At the PBE level, strontium silver silicide (SrAgSi) (P-6m2, no. 187) shows a net magnetic moment of 0.00 μB per atom.
At the PBEsol+DMFT at 600 K, paramagnetic level, lithium nickel aluminum oxide (Li2NiAlO4) (P-1, no. 2) (double counting: following, kelvin: 600) shows a paramagnet's largest lasting local moment along one axis by DMFT of 1.0 μB and a largest instantaneous local moment along one axis by DMFT of 1.34 μB.